r2SCAN gives aluminum antimonide (+2.4% biaxial strain in the (110) plane, other dimensions held) a theoretical E<sub>g</sub> of 1.3 eV. When unstrained AlSb (zincblende, F-43m) is measured, the band gap is 1.6 eV (0 K).

r2SCAN+D3(BJ) predicts that CdPSeS<sub>2</sub> [C2/m] has a theoretical E<sub>g</sub> of 2.0 eV.

HSE06 predicts that Cs2SeI4 [I4/mmm] (+3% biaxial strain in the (001) plane, other dimensions held) has a theoretical E<sub>g</sub> of 2.4 eV.

M11-L predicts that BaBi<sub>2</sub>ZrO<sub>6</sub> [R-3] (at 4.5 GPa) has a theoretical E<sub>g</sub> of 2.8 eV.

PBEsol gives molybdenum (-0.8% biaxial strain in the (110) plane) a theoretical E<sub>g</sub> of 0.0 eV. Measurements on unstrained Mo (Im-3m) find a band gap of 0 eV (a metal, no gap).

PBEsol predicts that Si<sub>2</sub>GeC [P-4m2] has a theoretical E<sub>g</sub> of 0.0 eV.

HSE06 predicts that CaSc2Se4 [I422] (on the lattice of CaAl2Se4) has a theoretical E<sub>g</sub> of 2.0 eV.

HSE06 gives Cu5SbTe2 [I4/mmm] a theoretical E<sub>g</sub> of 0.0 eV.